DFT results

monoclinic gallium vanadium selenide GaVSe4 (C2, #5); r²SCAN; computed band gap 0.20 eV
orthorhombic Pb3SSe2(001) (Immm, #71), 19.2 Å film; GGA-PBEsol (remark: doubtful: the gap is so narrow that the bands may be crossed or inverted); computed band gap 0.13 eV
NaNbO3 (Pm-3m); GGA-PBE; computed band gap 1.73 eV [experimental value: band gap 3.29 eV (cubic perovskite)]
Sb4Se3Te3 (Pm), sheet, 2 layers; r2SCAN+D4; computed band gap 0.53 eV [experimental value: bulk Sb2Se1.5Te1.5 (alloy): optical gap 0.09 eV (optical properties)]
monoclinic ordered GaAlSe1.5S1.5 (Cm, #8); PBE0; computed band gap 2.35 eV
wurtzite CuH(10-10), 9.8 Å film; GGA-PBEsol; computed band gap 0.48 eV
Ta3Nb (Fm-3m); r²SCAN; computed band gap 0.00 eV
TiVO4 (Pc), (010) surface, 9.1 Å film; GGA-PBE (remark: doubtful: so small a gap may close between the k-points); computed band gap 0.03 eV